Computed values

## Σ3 (112) symmetric tilt grain boundary about the [1-10] axis in CsCl-type RuAl, with Ru substituting for Al, 1.15 solute atoms per nm²
PBEsol + Landauer transport results
remark: the same calculation in r2SCAN missed its lab check on pure metals' clean boundaries; may not be converged
impurity-induced excess boundary resistance (resistance × area): 0.171 fΩ m²
Sharvin-corrected specific resistance: 0.793 fΩ m²
1 − T̄ (T̄ = mean electron transmission probability): 52.0 %
area-normalized Landauer conductance: 0.6556 ×10¹⁵ S/m²

## Ge(100)-(2×1), with one H on each dimer atom, band of the N-C stretch of CH3 bonded to N (mixed with the skeletal bend at Hf bonded to Ge and three N; N-C stretch of CH2 bonded to C and N; the higher in wavenumber of 2 such; one mode per cell) at the reacting site after the step Ge-H* + Hf(NEtMe)4 → Ge-Hf(NEtMe)3* + HNEtMe, 1.3 nm² cell
GGA-PBEsol results
remark: not checked against measurements; the product may have lower forms
IR intensity per cell from the dynamic dipole normal to the surface: 1.2 km/mol

## gaseous ZnMe(NEt2), name: (diethylamido)(methyl)zinc
r2SCAN-D4//ωB97X-D3(BJ) results
remark: not checked against measurements
vertical ionization potential: 7.18 eV
IE_ad: 7.00 eV

## gaseous N2H4, name: hydrazine
B2GP-PLYP-D3(BJ)//ωB97X-D3(BJ) results
vertical ionization potential: 10.08 eV
IE_ad: 7.83 eV

## reaction H2* → 2 H* on Al/Sc-terminated Al3Sc(111) precovered with 13.8 N per nm², 1.16 nm² cell
harmonic transition-state theory on rev-vdW-DF2 results
remark: this method missed its lab check on clean surfaces' barriers; the surface itself rearranges; counts from the reactant's rearranged layer; the layer is metastable
log₁₀ of the reaction probability per gas-surface collision at 300 °C, without blocking by the layer: -8.0

## N-for-O substitution in amorphous In-Zn oxide with 1 In to every 3 Zn, at an O site originally bonded to Zn at 1.93 Å, Zn at 1.96 Å, In at 2.17 Å, Zn at 2.19 Å, Fermi level at the conduction band minimum, against ½N2 and ½O2
HISS results
remark: a learned potential made the glass; not checked against measurements, and a related check on crystals missed; a single hole may be bound too weakly; one site in one model
E^f (q = 0): 4.56 eV

## gas-phase negative ion formation via e⁻ + SO(OH)2 → S(OH)2⁻ + O, parent molecule: sulfurous acid
CCSD(T)//ωB97X-D3(BJ) results
remark: not checked against measurements
thermochemical threshold at 0 K: 4.87 eV

## single Li atom on freestanding 1T-HfS2 monolayer with two S vacancies at nearest sites on opposite faces, where it lands
r2SCAN+rVV10 results
net atomic charge of Li from Bader analysis: 0.91 e
Hirshfeld spin moment of Li: 0.01 μB
total magnetic moment: 1 μB
r_min(Li–S): 2.36 Å

## V_O near the a-SiO2/a-InGaZnO4 interface, 5.9 Å into the amorphous SiO2 from interface 2, total charge 0, reaction: Si-Si + H2O → Si-OH + H-Si
RPBE results
remark: one path at one site in one model; not checked against measurements
initial-state energy, EIS, with the lone neutral site and H2O in the gas phase as the energy zero: 0.27 eV
saddle-point energy relative to the neutral site and H2O at infinite separation: 2.27 eV
ΔEFS vs. neutral site + H2O(g): 0.80 eV

## Pca2₁ ZrO2 with 6.25% Zn on cation sites, compensated by vacancies on 3.12% of O sites, stress-free, one quasi-random Zr30Zn2O62 cell
r2SCAN+rVV10 results
mean static dielectric constant at fixed strain: 26.6
clamped static relative permittivity along a (long axis): 21.0
ε22^S (static): 26.4
εcc(0) at fixed strain, c being the polar axis: 32.6

## unsupported 8-cation-layer (011) slab cleaved from ferroelectric o-ZrO2 (Pca21), polar axis c, with 1 × (O replaced by 2 F) on each face per 38 Å² cell, faces named by its polarization as cut
LDA on r2SCAN+rVV10 geometries results
remark: not checked against measurements; the film left that phase as it relaxed, and what it became depends on the search
surface excess energy per unit area, averaged over the top and bottom surfaces and referenced to the crystal and free HF and H2O at 0 K: 0.497 J m-2
E_rel w.r.t. bulk monoclinic P21/c, HF(g) and H2O(g) at 0 K: 186.7 meV per cation
vacuum-level shift on going from the negatively to the positively polarised face: -0.10 eV

## a shorted capacitor of wurtzite Al0.67Sc0.33N (0001) between Pd(111) electrodes, 8 cation planes thick, ordered alloy with zigzag chains of the rarer cation, fcc Pd strained to fit the film, abrupt single-domain model
r2SCAN+rVV10 results
remark: the same calculation in HSE06 missed its lab check
n-type SBH (polarization away from the interface): 2.03 eV
Φn (P pointing toward the interface): 1.76 eV
φBp at the interface where P points from the electrode into the film: 1.19 eV
hole Schottky barrier height with polarization pointing toward the interface: 1.46 eV

## (-111)-oriented monoclinic HfO2 after surface hydroxylation (2.3 × 10¹⁴ terminal and 2.3 × 10¹⁴ bridging OH groups/cm²), O atom (in CH3O3S; bonded to S) of reacted MeSO3H (split into CH3O3S (on Hf) and H (on O)), coverage 0.76 per nm²
HSE06 ΔSCF on r2SCAN+rVV10 geometries results
remark: its lab check passed, but had no case like this; other products may be lower
binding energy Eb of the oxygen 1s level with respect to the vacuum level of the surface without adsorbates (calibrated to one measured line): 536.82 eV
binding energy offset of the oxygen 1s photoemission peak from the substrate's own peak: 1.62 eV

## amorphous mixed oxide of indium, gallium and zinc in the atomic proportions 1:3:2, H atom (neighbours Ga at 1.55 Å (which has 3 O); nearest O at 2.49 and 2.52 Å) at an O vacancy holding one H (charge -1; as H on metal; the missing O was bonded to 2 Ga and 1 Zn; nearest metals Zn at 1.2 Å, Ga at 1.8 Å, Ga at 2.2 Å, Zn at 3.1 Å and Zn at 3.6 Å)
HSE06 on r2SCAN geometries results
remark: such values missed their lab check, which had only other elements; a learned potential made the glass; metals trap two of the electrons, and in HSE06 such forms are almost never as stable as charge +1; includes a lasting rearrangement of the glass
C_Q (e²qQ/h) of ²H: 0.077 MHz
quadrupole asymmetry parameter η: 0.10

## Rh(110) slab with a single Br-for-Rh substitution at 5.2 Å depth
rev-vdW-DF2 results
height of the bromine atom over the uppermost atoms of the pristine surface: -4.95 Å
off-site displacement of Br: 0.28 Å
nearest Br–Rh separation: 2.49 Å
partial charge on Br from Bader analysis: -0.07 e
largest shift in a host atom's position: 0.13 Å

## wurtzite AlN with Mg on 12.5% of the cation sites and Si on 12.5% of the cation sites, stress-free, one quasi-random Al36Mg6Si6N48 cell
r2SCAN+rVV10 results
average volume per cation: 20.91 Å^3
axial ratio c/a: 1.600
mean u parameter: 0.3820

## H2* → 2 H* on Si-terminated PtSi(011) (b < a < c setting)
RPBE//rev-vdW-DF2 results
remark: not checked against measurements
reaction energy relative to isolated adsorbed species, without coadsorbate interactions: -1.20 eV

## the gas-phase dissociative electron attachment e⁻ + CH2FCF2 → CF2⁻ + CH2F, parent molecule: 1,1,2-trifluoroethyl radical
CCSD(T)//ωB97X-D3(BJ) results
remark: not checked against measurements
thermochemical threshold at 0 K: 2.20 eV

## HfO2 in the orthorhombic Pbcn structure with 12.5% Sc and 12.5% Ta substitution on the cation sublattice, stress-free, one quasi-random Hf24Sc4Ta4O64 cell
LDA results
remark: not checked against measurements
shortest cell edge in the pseudocubic setting: 4.844 Å
intermediate edge length of the pseudocubic cell: 5.135 Å
maximum pseudocubic lattice parameter: 5.645 Å

## Σ3 (55-1)//(117) asymmetric [1-10] tilt boundary of a rock-salt HfN bicrystal
r²SCAN results
largest cavity radius, center to nearest nucleus: 2.18 Å

## amorphous form of InGaZnO4, O atom (neighbours Zn at 1.93 Å (which has 4 O), Zn at 1.99 Å (4 O), Zn at 2.17 Å (4 O), In at 2.21 Å (4 O); 2.41 Å from the defect) at an O vacancy holding two H (charge +1; as two H on metals; the missing O was bonded to 2 In, 1 Ga and 1 Zn; nearest metals In at 2.1 Å, Zn at 2.2 Å, Ga at 2.3 Å, In at 2.7 Å and Zn at 3.1 Å)
HSE06 on r2SCAN geometries results
remark: a learned potential made the glass; the structure isn't a minimum in HSE06; this form is never the stable one in HSE06
s contribution to the local spin moment in the PAW sphere: 0.007 electrons
p-orbital spin population in the atom's PAW sphere: 0.130 electrons

## gas-phase negative ion formation via e⁻ + SiOCl(OH) → SiO(OH) + Cl⁻
ωB97M-V//ωB97X-D3(BJ) results
remark: not checked against measurements
thermochemical threshold at 0 K: 0.94 eV

## gaseous W(NtBu)2Br2
PBE0-D3(BJ) results
central-atom-to-ligand W-N distance: 1.732 Å
central-atom-to-ligand W-Br distance: 2.430 Å
IAO partial charge of the central W atom: 1.27 e
QTAIM atomic charge q(W) at the central atom: 2.31 e

## amorphous mixed oxide of indium, gallium and zinc in the atomic proportions 5:1:3, mean spectrum of 32 random O atoms, defect-free, 1 eV broadening, energy scale calibrated to ZnO's measured peak
LAK with a full core hole on r2SCAN geometries results
remark: not checked against measurements; a learned potential made the glass
maximum cross section σ_max of the sole O K-edge absorption peak: 0.90 Mb